{"compound": "Ba4Ga", "space_group": "I4/m", "method": "r2SCAN", "cell parameter a [Å]": 11.00, "c [Å]": 4.217, "mass density [g cm⁻³]": 4.031, "mean nearest-neighbour distance [Å]": 3.464, "shortest interatomic contact [Å]": 3.464}
{"compound": "CaAuGa intermetallic", "space_group": "C2/m", "method": "HSE06", "N(E) within ~0.2 eV of EF [states/eV per atom]": 0.362}
{"compound": "hafnium gallium nitride Hf2GaN", "space_group": "P6_3/mmc", "system": "(10-10)-oriented surface, thickness t = 13.8 Å", "method": "PET-MAD-S 1.6 (machine-learned potential)", "γ_surf [J/m2]": 2.58}
{"compound": "potassium aluminum titanium oxide KAlTi2O6", "space_group": "C2/c", "system": "(110)-oriented surface, thickness t = 13.5 Å", "method": "HSE06", "γ_surf [J/m2]": 0.58}
{"compound": "YPdBi2", "space_group": "P4/nmm", "system": "(101) surface, 8.2 Å film", "method": "r2SCAN", "vacuum work function [eV]": 4.23}
{"compound": "cesium beryllium phosphide Cs4BeP2", "space_group": "R-3m", "system": "(11-20)-oriented surface, thickness t = 9.0 Å", "method": "PBEsol", "γ_surf [J/m2]": 0.27}
{"compound": "Pt5NiCu4", "space_group": "P4/mmm", "method": "EAM (force field)", "remark": "without LO-TO splitting", "highest optical phonon frequency at Γ [1/cm]": 244}
{"compound": "Cu2Al intermetallic", "system": "(001) thin film, film thickness ca. 8 Å, {0001} surface in the underlying hexagonal setting", "method": "r2SCAN", "vacuum work function [eV]": 4.77}
{"compound": "CaRhAl5 intermetallic", "space_group": "P4/mmm", "system": "cadmium-for-aluminum substitution (Cd_Al) (12-fold site), substituted fraction x = 1/20", "method": "PET-MAD-S 1.6 (machine-learned potential)", "substitution energy [eV]": 0.26}
{"compound": "FeGa2Al6", "space_group": "P-62m", "system": "(10-10) surface, 6.1 Å film", "method": "LDA", "remark": "doubtful: it includes the strain energy of another functional's geometry", "γ_surf [J/m2]": 1.15}
{"compound": "AuAg4In intermetallic", "system": "(100) thin film, approximately 13 Å thick, indexed in the unit cell of the ordered structure", "method": "HSE06", "vacuum work function [eV]": 4.11}
{"compound": "Ti2Nb2In intermetallic", "system": "(010) thin film, approximately 11 Å thick, indexed in the unit cell of the ordered structure", "method": "r2SCAN", "vacuum work function [eV]": 4.18}
{"compound": "K2AsOF5", "space_group": "I4mm", "method": "HSE06", "computed electronic band gap [eV]": 5.57}
{"compound": "In3Al3P5Sb", "space_group": "P3m1", "system": "lead-for-aluminum substitution (Pb_Al) (site 2 of 3), substituted fraction x = 1/12", "method": "r2SCAN", "substitution energy [eV]": 1.70}
{"compound": "barium strontium niobium oxide Ba3SrNb2O9", "space_group": "P-3m1", "system": "arsenic-for-oxygen substitution (As_O) (6-fold site), substituted fraction x = 1/18", "method": "HSE12s", "computed ε(lowest unoccupied) − ε(highest occupied) [eV]": 0.000}
{"compound": "LaNi9In2 intermetallic", "space_group": "P4/mbm", "system": "(100)-oriented surface, thickness t = 12.3 Å", "method": "r²SCAN+rVV10", "N(E) within ~0.2 eV of EF [states/eV per atom]": 0.919, "near-EF spin polarization [%]": -50.25, "largest on-site spin moment [μB]": 0.648}
{"compound": "CsTlZn2Sb2", "space_group": "P-3m1", "system": "(11-20) surface, 9.0 Å film", "method": "vdW-DF3-opt1", "computed min. direct gap [eV]": 0.839}
{"compound": "Sr2CuO3 (distrontium copper trioxide)", "space_group": "Immm", "system": "antimony-for-copper substitution (Sb_Cu), substituted fraction x = 1/5", "method": "r2SCAN", "remark": "doubtful: the average over energy may be far from the value at the Fermi level itself, and can even change the other way", "N(E) within ~0.4 eV of EF [states/eV per atom]": 0.142}
{"compound": "ordered Cd0.25Zn0.75Se0.5Te0.5", "space_group": "P3m1", "system": "indium-for-cadmium substitution (In_Cd), substituted fraction x = 1/4", "method": "r2SCAN", "substitution energy [eV]": 0.98}
{"compound": "MgSO4 (anhydrous magnesium sulfate)", "space_group": "Pmn2_1", "system": "neutral vacancy on the oxygen sublattice (V_O) (site 2 of 3), 24-atom supercell, referenced to the pure elements", "method": "PBEsol+D3(BJ)", "remark": "doubtful: it includes the strain energy of another functional's geometry", "defect formation enthalpy ΔHf [eV]": 2.89}
{"compound": "D022 TaNi3(100) surface", "system": "thickness t = 5.4 Å", "method": "vdW-DF2", "N(E) within ~0.2 eV of EF [states/eV per atom]": 1.099}
{"compound": "AlNb2W5", "space_group": "Pm", "method": "r2SCAN", "bulk modulus K [GPa]": 249}
{"compound": "Sb2S3 (diantimony trisulfide)", "space_group": "P2_1/m", "system": "atomically thin sheet, 1 monolayer", "method": "HSE06+D3(BJ)", "remark": "doubtful: it includes the strain energy of another functional's geometry", "heat of formation [eV/atom]": -0.16}
{"compound": "WMoSi2", "space_group": "P4mm", "system": "(110) surface, 8.9 Å film", "method": "HSE06", "vacuum work function [eV]": 4.53}
{"compound": "ordered GaP0.5As0.5", "system": "(110) thin film, ca. 10 Å thick, outermost arsenic exchanged for antimony", "method": "HSE06", "conduction band minimum below the vacuum level [eV]": 3.82}
{"compound": "Mg5HfAg4 intermetallic", "space_group": "P4/mmm", "method": "PBEsol", "N(E) within ~0.2 eV of EF [states/eV per atom]": 0.464}
{"compound": "Ta3WMo intermetallic", "space_group": "C2/m", "system": "(010)-oriented surface, thickness t = 4.5 Å", "method": "PBEsol", "γ_surf [J/m2]": 2.99}
{"compound": "Cu2HfS2Se", "space_group": "C2/m", "method": "HSE06", "heat of formation [eV/atom]": -1.00}
{"compound": "strontium chloride SrCl4", "space_group": "P-1", "method": "r2SCAN", "cell parameter a [Å]": 5.322, "c [Å]": 7.861}
{"compound": "CuZn2Al intermetallic", "space_group": "I4/mmm", "system": "(100)-oriented surface, thickness t = 3.8 Å", "method": "r²SCAN+D4", "γ_surf [J/m2]": 1.37}
{"compound": "cesium thallium bromide CsTlBr2", "space_group": "R-3m", "system": "sulfur-for-bromine substitution (S_Br), substituted fraction x = 1/14", "method": "r²SCAN+rVV10", "net μ_spin per cell [μB]": 1, "largest on-site spin moment [μB]": 0.489}
{"compound": "Hf2ZrCoCu2Al3", "space_group": "Amm2", "method": "HSE12s", "N(E) within ~0.2 eV of EF [states/eV per atom]": 0.535}